DFT results

Calculations on a nearest-neighbor Ti_Hf–N_O pair in o-hafnium oxide [Pca21, #29] (charge 0, spin 1/2, on the O site with 3 Hf at a mean 2.10 Å, about C1 symmetry, nucleus: Ti with 1 N at 1.94 Å and 6 O at 2.03 to 2.28 Å, part of the defect, 1.94 Å from the atom with the most spin) with HSE06 (remark: this charge is never the stable one; the electron may be partly the host's own) yield a net spin within the atom's Voronoi cell of -0.018 electrons, a l = 0 projected spin population in the atom's PAW sphere of -0.002 electrons, a local p-channel spin population (PAW-sphere projection) of -0.002 electrons and a d-orbital spin population in the atom's PAW sphere of -0.021 electrons.